Calculated properties

| crystal | case | theory | remark | result |
|---|---|---|---|---|
| Si(100)-(2×1), with one H on each dimer atom, after replacing 6.8 H per nm² by F | 1.18 nm² cell | r2SCAN+rVV10 | - | Q$_{Bader}$ (mean) of added F bound to 1 Si -0.87 e; mean F-Si bond length for added F bonded to 1 Si 1.601 Å |
| initially unpassivated platinum (110) surface with chlorine adsorbed to an areal density of 2.3 atoms/nm² | 0.87 nm² cell | r2SCAN+rVV10 | its electronic state is in doubt; r2SCAN+rVV10's magnetism here may be an artefact | Q$_{Bader}$ (mean) of added Cl bound to 2 Pt -0.32 e; mean Cl-Pt bond length for added Cl bonded to 2 Pt 2.365 Å |
| GaN(10$\bar{1}$0) (initially clean) + 1.0 HF(ads) per nm² | 0.99 nm² cell | r2SCAN+rVV10 | - | Q$_{Bader}$ (mean) of added H bound to 1 N 0.38 e; mean H-N bond length for added H bonded to 1 N 1.021 Å |
| initially clean monoclinic ZrO$_{2}$($\bar{1}$11) with 3.0 × 10¹⁴ O atoms per cm² replaced, each by 2 F atoms | 1.33 nm² cell | r2SCAN+rVV10 | - | Q$_{Bader}$ (mean) of added F bound to 2 Zr -0.77 e; mean F-Zr bond length for added F bonded to 2 Zr 2.194 Å |
| initially unpassivated silver (100) surface with bromine adsorbed to an areal density of 18.1 atoms/nm² | 1.33 nm² cell | r2SCAN+rVV10 | a rebuilt layer, which a real surface needn't reach | mean QTAIM charge of added bromine bonded to 5 neighbouring Ag, with at least one such neighbour more than 0.6 Å above it -0.42 e; avg. Br-Ag bond length (added Br bonded to 5 Ag, ≥1 of them over 0.6 Å above it) 2.882 Å |
| initially bare TiN(100), after adsorbing 11.2 F per nm² | 0.71 nm² cell | r2SCAN+rVV10 | the slab may be too thin | Q$_{Bader}$ (mean) of added F bound to 1 Ti -0.56 e; mean F-Ti bond length for added F bonded to 1 Ti 1.737 Å |
| fluorinated monoclinic HfO2(001), with 7.6 bridging F per nm², after replacing 3.8 O per nm² by 2 F each | 1.05 nm² cell | r2SCAN+rVV10 | the starting surface has a lower form | Q$_{Bader}$ (mean) of added F bound to 2 Hf -0.74 e; mean F-Hf bond length for added F bonded to 2 Hf 2.067 Å |
| MgO(100) (initially clean) + 2.8 HF(ads) per nm² | 1.41 nm² cell | r2SCAN+rVV10 | a rebuilt layer, which a real surface needn't reach | Q$_{Bader}$ (mean) of added H bound to 1 O 0.61 e; mean H-O bond length for added H bonded to 1 O 0.976 Å |
| AlN(0001), with NH2 on three in four of the top Al atoms and NH3 on the rest, after adsorbing 1.0 HF per nm² | 1.00 nm² cell | r2SCAN+rVV10 | the polar slab has an unscreened field | Q$_{Bader}$ (mean) of added H bound to 1 N 0.45 e; mean H-N bond length for added H bonded to 1 N 1.026 Å |
| originally adsorbate-free β-Si$_{3}$N$_{4}$(10$\bar{1}$0) with 3.0 × 10¹⁴ N atoms/cm² each replaced by 3 F | 1.32 nm² cell | r2SCAN+rVV10 | a rebuilt layer, which a real surface needn't reach | Q$_{Bader}$ (mean) of added F bound to 1 Si -0.86 e; mean F-Si bond length for added F bonded to 1 Si 1.577 Å |
| HCl-treated TiO$_{2}$ anatase (101) (bare before treatment, 7.8 HCl/nm² adsorbed) | 1.16 nm² cell | r2SCAN+rVV10 | - | Q$_{Bader}$ (mean) of added Cl bound to 1 Ti -0.58 e; mean Cl-Ti bond length for added Cl bonded to 1 Ti 2.287 Å |
| Mo(110), with half a layer of O in threefold hollows (2×1), after adsorbing 14.3 Cl per nm² | 1.12 nm² cell | r2SCAN+rVV10 | a rebuilt layer, which a real surface needn't reach | Q$_{Bader}$ (mean) of added Cl bound to 1 Mo -0.50 e; mean Cl-Mo bond length for added Cl bonded to 1 Mo 2.279 Å |